Simulation summary

Q: What does RPBE give for B segregated to the Σ11 (113)[11̄0] symmetric tilt GB in face-centred cubic Rh (solute coverage 1.19 atoms/nm²) (remark: the same calculation in r2SCAN missed its lab check)?
A: The strongest-binding-site segregation energy, relative to the most stable site in bulk Rh (negative if bound) is -0.76 eV.